DFT results

Crystal, Space group, System, Functional, Remark, Result
tetragonal HfO2 (hafnia), P4_2/nmc, Au atom occupying a Hf lattice site (AuHf), DFT-HSE06, this charge state isn't settled, "r_min(Au–O), charge state q = -3 2.40 Å; off-center displacement of Au (charge state -3) 0.02 Å"
ZrO2, P42/nmc, Au on Zr's site, DFT-HSE06, this charge state isn't settled, "r_min(Au–O), charge state q = +3 1.92 Å; off-center displacement of Au (charge state +3) 0.29 Å; r_min(Au–O), charge state q = +1 1.96 Å; off-center displacement of Au (charge state +1) 0.42 Å; r_min(Au–O), charge state q = -1 1.96 Å; off-center displacement of Au (charge state -1) 0.46 Å"
low quartz (silica), -, Au atom occupying a Si lattice site (AuSi), DFT-r2SCAN, this charge state isn't settled, "r_min(Au–O), charge state q = +3 1.91 Å; off-center displacement of Au (charge state +3) 1.70 Å; r_min(Au–O), charge state q = +2 1.91 Å; off-center displacement of Au (charge state +2) 1.59 Å; r_min(Au–O), charge state q = +1 1.91 Å; off-center displacement of Au (charge state +1) 0.10 Å"
rhombohedral ZnInGaO4 (indium gallium zinc oxide), R3m, Au atom occupying a Ga lattice site (AuGa), DFT-r2SCAN, this charge state isn't settled, "r_min(Au–O), charge state q = 0 1.99 Å; off-center displacement of Au (charge state 0) 0.05 Å; r_min(Au–O), charge state q = -1 2.08 Å; off-center displacement of Au (charge state -1) 0.10 Å"
rutile SnO2, P42/mnm, interstitial Au, DFT-r2SCAN, -, "r_min(Au–O), charge state q = +4 1.96 Å; r_min(Au–O), charge state q = +3 1.96 Å; r_min(Au–O), charge state q = +1 2.00 Å"
rutile titanium dioxide, -, Au atom occupying a Ti lattice site (AuTi), DD-RSH-CAM, -, "r_min(Au–O), charge state q = +1 1.97 Å; off-center displacement of Au (charge state +1) 0.00 Å; r_min(Au–O), charge state q = -1 1.99 Å; off-center displacement of Au (charge state -1) 0.00 Å; r_min(Au–O), charge state q = -2 2.12 Å; off-center displacement of Au (charge state -2) 0.00 Å"
alpha-Al2O3, R-3c, interstitial Au, DFT-HSE06, -, "r_min(Au–O), charge state q = -1 2.24 Å"
cuprite (copper(I) oxide), -, Au atom occupying a Cu lattice site (AuCu), DFT-r2SCAN, -, "r_min(Au–O), charge state q = 0 2.05 Å; off-center displacement of Au (charge state 0) 0.01 Å"